[PBEsol] NaBa2O6Br (Fm-3m): cell volume per atom = 13.5 Å³/atom